Computed values

Calculations on C9H6BrClO (space group P2_1/c) with r²SCAN+rVV10 yield an electron effective mass mn* (density of states) of 3.0 m_0, an effective density of states for electrons at T = 300 K of 1.3e+20 per cm³, an energy difference between the first and second conduction bands of 0.00 eV, a mh* of 8.6 m_0, a density-of-states mass md* for holes of 9.4 m_0 and a NV (300 K) of 7.3e+20 per cm³.